Computed values

Formula & Space group & expt. & Theory & Rigidity modulus [GPa] & Elastic modulus (E) [GPa] \\
\hline
SrCuZnGaS4 & P31, no. 144 & - & r²SCAN & 32 & 82 \\
CdZnIn4Se4S4 & F-43m & - & r2SCAN+rVV10 & 25 & 66 \\
α-molybdenum monoboride & - & Young's modulus = 345 GPa (α, 298 K) & r²SCAN & 218 & 534 \\
Cu3Ga4Se8 & C2, no. 5 & - & r2SCAN+rVV10 & 26 & 67 \\
AlHfTaO6 & P42nm, no. 102 & - & r²SCAN & 123 & 313 \\
NaSrRu3As3 & P4/nmm & - & r2SCAN+rVV10 & 39 & 101 \\
Cu9Ta8O24 & C2/m, no. 12 & - & r²SCAN & 33 & 87 \\
Na2Sc2Hg3 & I4/mmm, no. 139 & - & r2SCAN+rVV10 & 15 & 38 \\
SrLaPrCo2ThO8 & P4mm & - & r2SCAN+U & 69 & 178 \\
Sc4TaN5 & Immm & - & r²SCAN & 184 & 440 \\
Li2SrBr4 & P4122, no. 91 & - & r²SCAN & 8 & 20 \\
Pb2Mn3O8 & C2/m & - & r2SCAN+U+rVV10 & 39 & 101 \\
AsTe3 & P1, no. 1 & - & r2SCAN+rVV10 & 13 & 33 \\
Zn(NH2)F & Pmm2 & - & r2SCAN+rVV10 & 11 & 32 \\
Sc2SbTe & P63/mmc, no. 194 & - & r2SCAN+rVV10 & 43 & 107 \\
Na3CrGe12Te16 & R3m, no. 160 & - & r²SCAN & 15 & 38 \\